DFT results

Mg5HgS4Te2 in P3m1
functional: MS0
calculated direct band gap: 0.846 eV